Calculated properties

MACE-MPA-0 (machine-learned potential) run on CaLa₂O₄ (calcium lanthanum oxide) (Fd3̄m, cubic) (remark: without LO-TO splitting) finished: highest zone-center phonon = 447 cm⁻¹
PET-MAD-S 1.6 (machine-learned potential) run on SbAl4BAs6 (P3m1) (remark: without LO-TO splitting) finished: highest zone-center phonon = 586 cm⁻¹
MACE-MPA-0 (machine-learned potential) run on Ga₄InAlPd₂La₂ (Pmm2, orthorhombic) (remark: without LO-TO splitting) finished: highest zone-center phonon = 260 cm⁻¹
MACE-MPA-0 (machine-learned potential) run on W₅VN₆ (tungsten vanadium nitride) (P3m1, trigonal) (remark: without LO-TO splitting) finished: highest zone-center phonon = 540 cm⁻¹
HSE06 run on Cu-Pb compound Cu₇Pb (I4/mmm, tetragonal) (remark: doubtful: it relaxed to a cell whose proportions differ from the given one's by over 8%; without LO-TO splitting) finished: highest zone-center phonon = 207 cm⁻¹
PBEsol run on W-Al compound WAl₃ (I4/mmm, tetragonal) (remark: without LO-TO splitting) finished: highest zone-center phonon = 374 cm⁻¹
LDA run on Sr₂SI₂ (R3̄m, rhombohedral) (remark: without LO-TO splitting) finished: highest zone-center phonon = 226 cm⁻¹
EAM (force field) run on Pt-Fe-Ni compound Pt₂FeNi (Imm2, orthorhombic) (remark: doubtful: it relaxed to a cell whose proportions differ from the given one's by over 8%; without LO-TO splitting) finished: highest zone-center phonon = 290 cm⁻¹
r2SCAN+D3(BJ) run on Nb₅Te₂ (niobium telluride) (I4/mmm, tetragonal) (remark: without LO-TO splitting) finished: highest zone-center phonon = 237 cm⁻¹
MACE-MPA-0 (machine-learned potential) run on copper aluminum ditelluride (CuAlTe₂) (R3m, rhombohedral) (remark: without LO-TO splitting) finished: highest zone-center phonon = 324 cm⁻¹
MACE-MPA-0 (machine-learned potential) run on SrMg₄O₅ (strontium magnesium oxide) (C2/m, monoclinic) (remark: without LO-TO splitting) finished: highest zone-center phonon = 584 cm⁻¹
PET-OMat-S (machine-learned potential) run on TaCo6Al5 (Cmmm) (remark: without LO-TO splitting) finished: highest zone-center phonon = 366 cm⁻¹
r2SCAN+rVV10 run on C4H5AsO4S (P-1) (remark: without LO-TO splitting) finished: highest zone-center phonon = 3174 cm⁻¹
SevenNet-0 (machine-learned potential) run on LiBa₂PtO₆ (lithium barium platinum oxide) (P4/mmm, tetragonal) (remark: without LO-TO splitting) finished: highest zone-center phonon = 603 cm⁻¹
PBEsol run on InGaAl₂Sb₄ (indium gallium aluminum antimonide) (R3m, rhombohedral) (remark: without LO-TO splitting) finished: highest zone-center phonon = 319 cm⁻¹
AM05 run on Ba2TlSbO6 (R-3) (remark: without LO-TO splitting) finished: highest zone-center phonon = 673 cm⁻¹
MACE-MPA-0 (machine-learned potential) run on MgPtO₃ (magnesium platinum oxide) (P6₃22, hexagonal) (remark: without LO-TO splitting) finished: highest zone-center phonon = 594 cm⁻¹
PET-OMAD-S+D3(BJ) (machine-learned potential) run on C₈H₁₂N₄ (P1̄, triclinic), under an applied pressure of 0.5 GPa (remark: without LO-TO splitting) finished: highest zone-center phonon = 3073 cm⁻¹
SevenNet-0 (machine-learned potential) run on Y3Pt2In3 (P-62m) (remark: without LO-TO splitting) finished: highest zone-center phonon = 153 cm⁻¹
r2SCAN+rVV10 run on Sc₂Pb₂S₃Po₂ (P3̄m1, trigonal) (remark: without LO-TO splitting) finished: highest zone-center phonon = 302 cm⁻¹
r2SCAN+rVV10 run on CdLa₂MnO₆ (cadmium lanthanum manganese oxide) (R3̄, rhombohedral) (remark: without LO-TO splitting) finished: highest zone-center phonon = 686 cm⁻¹
GFN1-xTB (tight binding) run on TiCo₂NiSi₅ (titanium cobalt nickel silicide) (P3m1, trigonal) (remark: without LO-TO splitting) finished: highest zone-center phonon = 373 cm⁻¹
MACE-MPA-0 (machine-learned potential) run on Pb₇Se₃Te₄ (R3̄m, rhombohedral), R3̄m-type order, 43% pairs of dissimilar atoms (remark: without LO-TO splitting) finished: highest zone-center phonon = 167 cm⁻¹
PET-MAD-S 1.6 (machine-learned potential) run on Cd6SSe2Te3 (C2/m) (remark: without LO-TO splitting) finished: highest zone-center phonon = 183 cm⁻¹
PBEsol run on GeSiO4 (I41md), -1.5% biaxial strain in the (001) plane (remark: without LO-TO splitting) finished: highest zone-center phonon = 909 cm⁻¹
PBEsol run on Mo₁₅Sn₂Se₁₉ (molybdenum tin selenide) (R3̄c, rhombohedral), (0001) biaxial strain, ε = -2% (remark: without LO-TO splitting) finished: highest zone-center phonon = 317 cm⁻¹
MACE-MPA-0 (machine-learned potential) run on LiAlW2O8 (P-3m1) (remark: without LO-TO splitting) finished: highest zone-center phonon = 969 cm⁻¹
BEEF-vdW run on TaLaN₂O (P4mm, tetragonal) (remark: without LO-TO splitting) finished: highest zone-center phonon = 643 cm⁻¹
MACE-MPA-0 (machine-learned potential) run on LaPb₂TaO₆ (lanthanum lead tantalum oxide) (I4/m, tetragonal) (remark: without LO-TO splitting) finished: highest zone-center phonon = 742 cm⁻¹
r2SCAN run on orthorhombic potassium aluminate, (001) biaxial strain, ε = -1.6% (remark: without LO-TO splitting) finished: highest zone-center phonon = 938 cm⁻¹
PBEsol run on Mn₃SnGe₂ (manganese tin germanide) (P6/mmm, hexagonal) (remark: without LO-TO splitting) finished: highest zone-center phonon = 317 cm⁻¹
PET-OMAD-S (machine-learned potential) run on Zr₄B₃C (Pm3̄m, cubic) (remark: without LO-TO splitting) finished: highest zone-center phonon = 553 cm⁻¹